Be on B's site next to Mg on B's site in BN (space group F-43m) (charge -1, spin 1/2, about Cs symmetry, nucleus: B with 4 N at 1.53 to 1.57 Å, 2.75 Å from the atom with the most spin, mean of 2 alike) was studied in hybrid DFT (HSE06), where its ¹¹B nuclear quadrupole coupling eQV_zz/h equals -0.39 MHz, its asymmetry parameter η equals 0.53, its net spin within the atom's Voronoi cell equals -0.004 electrons, its s-orbital spin population in the atom's PAW sphere equals -0.001 electrons and its local p-channel spin population (PAW-sphere projection) equals -0.004 electrons.

Within hybrid DFT (HSE06), B on Si's site next to Si on Hf's site in HfSiO4 (space group I41/amd) (charge -2, spin 1/2, about Cs symmetry, nucleus: B with 4 O at 1.46 to 1.54 Å, part of the defect, 2.41 Å from the atom with the most spin) is found to have a ¹¹B nuclear quadrupole coupling eQV_zz/h of 0.73 MHz, an asymmetry parameter η of 0.59, a net spin within the atom's Voronoi cell of 0.001 electrons and a local p-channel spin population (PAW-sphere projection) of -0.001 electrons.

B_C–Sn_C in diamond (carbon) (charge 0, spin 1/2, about C3v symmetry, nucleus: B with 3 C at 1.54 Å and 1 Sn at 1.94 Å, part of the defect and with the most spin) was studied in hybrid DFT (HSE06), where its ¹¹B nuclear quadrupole coupling eQV_zz/h equals 2.09 MHz, its asymmetry parameter η equals 0.00, its net spin within the atom's Voronoi cell equals 0.361 electrons, its s-orbital spin population in the atom's PAW sphere equals 0.025 electrons and its local p-channel spin population (PAW-sphere projection) equals 0.245 electrons.

Within hybrid DFT (HSE06), B on Si's site next to C on Si's site in 4H-SiC (space group P63mc) (4H polytype, charge 0, spin 1/2, on the quasi-cubic site of Si and the quasi-cubic site of Si, about C1 symmetry, nucleus: B with 3 C at 1.64 Å, part of the defect, 2.64 Å from the atom with the most spin) is found to have a ¹¹B nuclear quadrupole coupling eQV_zz/h of 4.09 MHz, an asymmetry parameter η of 0.02, a net spin within the atom's Voronoi cell of 0.023 electrons and a local p-channel spin population (PAW-sphere projection) of 0.001 electrons.

Within r2SCAN on HSE06 geometries, B_Ga–P_N in wurtzite gallium nitride (charge +1, spin 1/2, about Cs symmetry, nucleus: B with 3 N at 1.57 to 1.58 Å and 1 P at 2.15 Å, part of the defect, 2.15 Å from the atom with the most spin) (remark: this charge is never the stable one) is found to have a ¹¹B nuclear quadrupole coupling eQV_zz/h of 2.00 MHz and a net spin within the atom's Voronoi cell of 0.040 electrons.